Calculated properties

Calculations on hexagonal titanium monocarbide (P6₃/mmc) with PBEsol+DMFT yield a largest screened d-shell local moment in the paramagnetic phase of 0.000 Bohr magnetons, a maximum short-time (τ = 0) d-shell moment of 1.466 Bohr magnetons and a ratio of the quasiparticle effective mass to the band mass of 1.057.
Calculations on Sc substituting for Hf in HfCrAl4 (Pmma) (12.5% Sc) with PBEsol+DMFT yield a largest screened d-shell local moment in the paramagnetic phase of 1.386 Bohr magnetons and a maximum short-time (τ = 0) d-shell moment of 2.338 Bohr magnetons.
With PBEsol+DMFT, we obtain for a (001) slab of orthorhombic Hf₂TiNi₂ (Immm) (t_film = 4.2 Å) a largest screened d-shell local moment in the paramagnetic phase of 0.427 Bohr magnetons, a maximum short-time (τ = 0) d-shell moment of 1.671 Bohr magnetons and a ratio of the quasiparticle effective mass to the band mass of 1.207.
With PBEsol+DMFT, we obtain for a neutral rhodium monovacancy (V_Rh) (site 2 of 2) in hexagonal CrMnRh₆ (P6̄m2) (24-site supercell) a largest screened d-shell local moment in the paramagnetic phase of 3.566 Bohr magnetons and a maximum short-time (τ = 0) d-shell moment of 3.758 Bohr magnetons.